First-principles data

When the band of the symmetric Si-Cl stretch of Cl bonded to Si (mixed with the Si-Si stretch of SiH bonded to two Cl and Si; one mode per cell) at the reacting site after the step SiH2Cl2(g) → SiHCl2* + H* (at two neighbouring top atoms (bare Si and bare Si)) on otherwise H-covered Si(111) (1.2 nm² cell) is calculated with DFT-PBEsol (remark: the product may have lower forms), the harmonic wavenumber is 525 cm-1.
When atomic H adsorbed on W(110), with half a layer of O in threefold hollows (2×1) (coverage of 0.88 nm⁻²) is calculated with vdW-DF2, the shortest bond from adsorbate H to surface W is 1.88 Å.
We ran ωB97X-D3(BJ) on the transition state of the gas-phase silylation CoCp(CO)2 + SiH4 → Co(SiH3)(CO)2 + CpH (triplet channel) and found that its magnitude of the imaginary frequency is 1142 cm-1, its Co-H distance (additional bond between the two reactants) is 1.60 Å, its Co-H Mayer bond order (additional bond between the two reactants) is 0.33, its total Hirshfeld charge on the first reactant's atoms is 0.11 e and its net spin population on the first reactant's atoms is 1.98.
We ran scalar-relativistic Hartree-Fock on a pair of neutral Zn and Ru atoms in vacuum (lowest electronic state found, relative to the separated-atom limit) (remark: not checked against measurements) and found that its interaction energy (2.2 Å apart) is 1.033 eV and its interaction energy (2.4 Å apart) is 0.449 eV.
We ran CCSD(T)//ωB97X-D3(BJ) on the gas-phase dissociative ionization e⁻ + SiH2(OSiMe3) → SiH(OSiMe3)⁺ + H + 2 e⁻ (remark: not checked against measurements) and found that its thermochemical threshold energy at 0 K is 10.44 eV.
When Te_Si at the (111) intrinsic stacking fault in SiC (F-43m, No. 216) (in the q = 0 charge state) is calculated with r²SCAN (VASP) (remark: the charge may not stay on the guest), the relaxation volume (far from the fault) is 7.9 Å³.
We ran r²SCAN+rVV10//rev-vdW-DF2 on CH2CHCCH adsorbed on Mo(321) (remark: the same calculation in rev-vdW-DF2 missed its lab check) and found that its adsorption energy (negative if bound) is -5.46 eV and its formation energy (against CH4(g) and H2(g)) is 2.17 eV.
When Ge:P (Fd-3m, [P] = 8.1×10²⁰ cm⁻³, 1.85% of Ge sites) (neutral dopants in a periodic supercell, undoped r2SCAN lattice parameters, without SOC, CBM taken at L) is calculated with DFT (r2SCAN) (remark: not checked against measurements), the shift of the valence band edge on doping (aligned at the host's cores) is -0.071 eV, the spectral weight kept by the valence band edge is 98 %, the share of the valence band edge on P is 1.3 %, the shift of the conduction band edge on doping (aligned at the host's cores) is -0.138 eV, the spectral weight kept by the conduction band edge is 90 % and the share of the conduction band edge on P is 5.8 %.
We ran r²SCAN molecular dynamics on one impact of a neutral 5 eV H atom on structurally reorganized variant of NH2- and NH-bearing amorphous Si3N4 (normally incident, aimed 1.12 Å from N at depth 4.2 Å and 0.41 Å from Si at depth 5.2 Å, substrate temperature 0 K, depths relative to the highest substrate atom, negative above it) (remark: the total energy wasn't well conserved; one trajectory, not a mean; a learned potential made the glass) and found that its kinetic energy of the projectile (at 0.3 fs) is 5.02 eV, its kinetic energy of the projectile (at 2.3 fs) is 5.03 eV, its kinetic energy of the projectile (at 4.4 fs) is 5.03 eV, its kinetic energy of the projectile (at 6.4 fs) is 5.03 eV, its kinetic energy of the projectile (at 8.4 fs) is 5.04 eV and its kinetic energy of the projectile (at 10.4 fs) is 5.04 eV.
We ran RPBE + transition-state theory with r²SCAN vibrations on the Ni vacancy on Al/Ni-terminated D513 Ni2Al3(01-11) (ideal bulk truncation, energetically most favorable termination) (remark: the same calculation in r2SCAN missed its lab check on pure metals' adatoms; a lower path may exist; this ideal face wouldn't be stable in equilibrium) and found that its log10 of the defect's own diffusion coefficient in cm²/s at 300 °C (across [100]) is -20.3, its log10 of the surface mass-transport diffusivity δD in cm³/s at 100 °C (across [100], stoichiometric crystal) is -41.5, its log10 of the surface mass-transport diffusivity δD in cm³/s at 300 °C (across [100], stoichiometric crystal) is -29.9 and its log10 of the surface mass-transport diffusivity δD in cm³/s at 400 °C (across [100], stoichiometric crystal) is -26.7.
When the gas-phase reaction Sn(OtBu)4 → Sn(OH)(OtBu)3 + Me2C=CH2 is calculated with transition-state theory on ωB97M-V//PBE0-D3(BJ) (remark: not checked against measurements), the log10 of the high-pressure rate constant in s⁻¹ (200 °C) is -11.8, the log10 of the high-pressure rate constant in s⁻¹ (300 °C) is -7.2 and the log10 of the high-pressure rate constant in s⁻¹ (400 °C) is -3.9.
We ran HSE06 on r²SCAN geometries on an O atom (bonded to 3 Ga; 3.70 Å from the defect) at an O vacancy holding two H (charge +2; as one H on metal and a hydroxyl; the missing O was bonded to 4 Ga; nearest metals Ga at 1.8 Å, Ga at 2.0 Å, Ga at 2.2 Å, Ga at 2.2 Å and Ga at 3.3 Å) in amorphous In-Ga oxide (In:Ga = 1:2) (remark: such values missed their lab check; a learned potential made the glass) and found that its quadrupole coupling C_Q of ¹⁷O is 4.38 MHz.
When gaseous Al(N(CH3)2)2(Me-amd) (10 Pa in 100 Pa of N2, Me-amd: N,N'-dimethylacetamidinate) is calculated with unimolecular rate theory on ωB97M(2)//PBE0-D3(BJ) (remark: the same calculation in ωB97M-V missed its lab check on main-group rates), the log10 of the total one-step unimolecular decomposition rate in s⁻¹ (100 °C) is -13.4, the log10 of the total one-step unimolecular decomposition rate in s⁻¹ (200 °C) is -8.1, the log10 of the total one-step unimolecular decomposition rate in s⁻¹ (300 °C) is -4.6, the log10 of the total one-step unimolecular decomposition rate in s⁻¹ (400 °C) is -2.1 and the temperature at which the total one-step unimolecular decomposition rate reaches 0.01 s⁻¹ is 405 °C.
When the reaction O-H* + AlMe2(OiPr) → O-AlMe2* + iPrOH (AlMe2(OiPr) = isopropoxodimethylaluminium) at a full inhibitor layer of acetylacetone (enol) (bound by Hacac + OH* → C5H7O2* + H2O; 3.6 per nm²) on amorphous Al2O3 with 7.2 OH per nm² (1.11 nm² cell) is calculated with optB88-vdW//r²SCAN+rVV10 (remark: not checked against measurements; one patch of a glass that a learned potential made; the slab has a lower form), the transition-state energy (relative to the separated reactants) is 0.50 eV, the activation barrier (from the adsorbed state) is 2.24 eV, the shift of the transition-state energy by the inhibitor (inhibited less uninhibited surface, each at its best site) is 2.91 eV, the reaction energy (from the separated reactants to the adsorbed products) is -0.72 eV and the reaction energy (from the separated reactants to the separated products) is -1.01 eV.
When MoCl5 adsorbed on a full inhibitor layer of ethanol (bound by EtOH → C2H5O* + ½ H2; 4.7 per nm²), less one molecule per cell, on clean Cu(111) (1.48 nm² supercell) is calculated with r²SCAN+rVV10 (remark: the inhibitors move aside, over an unknown barrier), the shortest distance from the molecule's Cl to the surface's Cu is 2.35 Å, the shortest distance from the molecule's Mo to the surface's Cu is 2.61 Å, the height of the precursor's Mo above the undisturbed layer's top heavy atom is -0.9 Å and the net Bader charge of the adsorbed molecule is -1.38 e.
When an O atom (bonded to 2 Ga and 1 Zn; 2.78 Å from the defect) at an O vacancy holding two H (charge +2; as one H on metal and a hydroxyl; the missing O was bonded to 2 In and 1 Ga; nearest metals Ga at 1.7 Å, In at 2.0 Å, In at 2.4 Å, Ga at 3.3 Å and Zn at 3.8 Å) in amorphous InGaZnO4 of low density (4.75 g/cm³) is calculated with DFT (r2SCAN) (remark: not checked against measurements; a learned potential made the glass; without the cell's charged background, about 0.2 eV higher per unit of positive charge; with the core hole its sign may differ), the initial-state O 1s binding-energy shift (relative to its element's mean in the defect-free film) is 0.39 eV and the initial-state O 1s binding-energy shift (relative to the same atom without the defect) is 0.17 eV.
We ran r²SCAN+rVV10 on a single Mo adatom on fcc Co(100) (remark: this method missed its lab check on barriers) and found that its hopping diffusion barrier in the easiest direction is 0.342 eV and its barrier for exchange with a surface atom is 1.252 eV.
We ran transition-state theory on r²SCAN+rVV10 (no better than guessing on published processes) on the initial uptake of bis(ethylcyclopentadienyl)ruthenium after the inhibitor 2,2,6,6-tetramethyl-3,5-heptanedione (enol) (100 Pa; a layer with a one-molecule gap in each cell wherever it stays) on bare Cu(111) versus methylated amorphous SiO2 (a model of SiOCH), with 2.8 Si-CH3 and 1.4 OH per nm² (precursor at 10 Pa) (remark: this method missed its lab check on sticking probabilities; first steps on ideal surfaces, not a film's selectivity; one patch of a glass that a learned potential made; the slab may have a lower form; this approach missed its lab check on selectivity; uptake on Cu(111) may be too high; uptake on SiOCH may be too high) and found that its log10 of the uptake rate on Cu(111) over that on SiOCH (250 °C) is 12.1 and its log10 of the uptake rate on Cu(111) over that on SiOCH (350 °C) is 9.5.
When gaseous HfCl(NH2) (name: amidochlorohafnium) is calculated with r²SCAN-D4//ωB97X-D3(BJ) (remark: the spin-orbit correction may lower a closed shell slightly too much), the electronic energy of the triplet relative to the singlet is 0.28 eV.
When an Si_Al–C_N complex at the 180° domain wall lying in the (21-30) plane of wurtzite AlN (IDB*, kink density 1 per 2.5 cells, wall displacement via kink migration, defect charge state q = 0, located at (0.333, 0.667, 0) and (0.333, 0.667, -0.5) in the non-polar reference (parent) cell, wall coverage one per 82 Å²) is calculated with PBEsol on r²SCAN+rVV10 geometries (remark: not checked against measurements), the barrier for the wall to step through the defect (easier direction) is 0.436 eV, the barrier for the wall to step through the defect (harder direction) is 1.105 eV, the highest overall climb for the wall to pass the defect (easier direction) is 1.109 eV, the highest overall climb for the wall to pass the defect (harder direction) is 1.877 eV and the barrier for the same area of wall without the defect is 0.940 eV.
We ran DFT (r2SCAN) on an H atom (neighbours Zn at 1.69 Å (which has 3 O), In at 1.87 Å (4 O); nearest O at 2.77 and 2.78 Å) at an O vacancy holding two H (charge +2; as one H on metal and a hydroxyl; the missing O was bonded to 2 In and 2 Zn; nearest metals Zn at 2.0 Å, In at 2.1 Å, In at 2.6 Å, Zn at 3.0 Å and Zn at 3.0 Å) in amorphous ternary oxide containing indium and zinc in a mole ratio of 1 to 2 (remark: such values missed their lab check, which had only other elements; a learned potential made the glass) and found that its quadrupole coupling C_Q of ²H is 0.058 MHz and its field-gradient asymmetry η is 0.37.
We ran B2GP-PLYP-D3(BJ)//ωB97X-D3(BJ) on gaseous SnCl3(OtBu) (name: (tert-butoxo)trichlorotin) (remark: not checked against measurements; the ion is at best metastable) and found that its adiabatic ionization energy is 9.54 eV.
We ran r²SCAN ΔSCF on r²SCAN+rVV10 geometries on an N atom (bonded to 2 C and Sn, and to Ru of the surface; one of 2 alike) of intact adsorbed Sn(NMe2)4 on O(2×2)/Ru(0001) surface with hcp-site O at 1/4 ML coverage (surface coverage 0.99 nm⁻²) (remark: its lab check passed, but had no case like this; at best metastable, as a reacted form is lower; a bond of the surface opens) and found that its core-level N 1s binding energy (from the Fermi level, calibrated to one measured line) is 397.30 eV.
We ran ωB97X-D3(BJ) on the transition state of the gas-phase ligand exchange MoHCp(CO)3 + AlH3 → MoH2(CO)3 + AlH2Cp (singlet channel, step 1 out of 2) and found that its Al-C distance (bond that the reaction forms) is 2.36 Å and its Al-C Mayer bond order (bond that the reaction forms) is 0.41.
We ran ωB97M-V/SMD//B3LYP-D4 on the third intermediate in the aqueous cleavage of the Si-O bond of Si(OSiH3)2Cl-OSiH3 (a cluster model of SiO2) by water (helped by H3PO4) (3 further explicit waters, etchant at 1 mol/L, associative path; at this point: adduct) and found that its Si-O Wiberg bond order (bond to the leaving group) is 0.41, its intrinsic atomic orbital charge on the central Si is 1.77 e and its intrinsic atomic orbital charge on the leaving O is -0.85 e.
We ran r²SCAN+rVV10 on the band of the C-C stretch of CH bonded to two C and Hf (mixed with the bend of CH bonded to two C and Hf; the highest in wavenumber of 3 such; 2 modes per cell) at the reacting site after the step O-H* + Hf(MeCp)2Me(OMe) → O-Hf(MeCp)2(OMe)* + CH4 on SiO2(101) (α-cristobalite, 4.9 single silanols/nm²) (cell area 1.6 nm²) (remark: not checked against measurements; the product may have lower forms) and found that its infrared intensity (per cell, field normal to the surface) is 1.5 km/mol.
When the reaction Sn* + 4 F* + 2 Sn(acac)2(g) → Sn vacancy + SnF2(acac)2(g) + 2 SnF(acac)(g) at a top Sn atom (originally bonded to 6 F) on SnF4(001) (1.65 nm² cell) is calculated with r²SCAN+rVV10 (remark: this method missed its lab check on which materials etch), the overall reaction energy per atom removed is 3.06 eV.
We ran ωB97M-V/C-PCM//B3LYP-D4 on the aqueous oxidation of the Si-H bond of Si(OSiH3)(SiH3)(OH)-H (a cluster model of silicon with oxygen) by HO2⁻ (3 more waters included explicitly, 1 mol dm⁻³ etchant, oxidation proceeds stepwise) (remark: this method missed its lab check; probably too high, as this functional overestimates saddles with a long O-O bond) and found that its Gibbs energy of the second transition state relative to the separated reactants (H-O forms, Si-H breaks and O-O breaks, 25 °C) is 37.9 kJ/mol.
When an O atom (bonded to 4 In; 2.83 Å from the defect) (the lower in coupling of 2 such) at an O vacancy holding one H (charge +1; as H on metal; the missing O was bonded to 4 In; nearest metals In at 1.9 Å, In at 2.2 Å, In at 2.3 Å, In at 2.5 Å and In at 3.7 Å) in In2O3 with an amorphous structure is calculated with HSE06 on r²SCAN geometries (remark: such values missed their lab check; a learned potential made the glass), the quadrupole coupling C_Q of ¹⁷O is 2.01 MHz.
We ran PBEsol on HSE06 geometries on an interstitial H atom paired with an interstitial H atom in monoclinic ZrO2 (P21/c, No. 14) (charge +1, spin 1/2, about C1 symmetry, nucleus: H with 1 O at 0.98 Å and 1 Zr at 2.39 Å, part of the defect, 3.12 Å from the atom with the most spin) (remark: this charge is never the stable one) and found that its isotropic ¹H hyperfine coupling a is 0.82 MHz, its axial ¹H hyperfine coupling b (A∥ = a + 2b) is 1.03 MHz and its net spin on the atom (in its Voronoi cell) is 0.005 electrons.
When an interstitial H atom in CuAu-I ordered In0.5Ga0.5As (In and Ga in alternate (001) planes (the real alloy is mostly random), charge +1, Cs symmetry, local vibrational mode: the 2nd highest of 3, a bend or wag of H across its bond to As) is calculated with DFT (r2SCAN) (remark: less sure, as it changed much in a smaller cell), the share of the mode's kinetic energy (on the defect's H) is 0.95, the share of the mode's kinetic energy (on an As 1.54 Å from the defect's H) is 0.02 and the angle of the motion from the c axis (for the defect's H) is 39 degrees.
When the (2 2 3) surface plane of nickel silicide NiSi2 (CaF₂ structure, non-reconstructed, cut off-axis from (111), complete Si–Ni–Si sandwich atop each terrace, step-edge termination with the third lowest PBEsol energy midway between the Si-rich and Ni-rich limits, fewest neighbors on Ni (4), 1 fewer Si per edge repeat than bulk and terraces account for) is calculated with DFT-PBEsol (remark: not checked against measurements), the work function is 4.54 eV.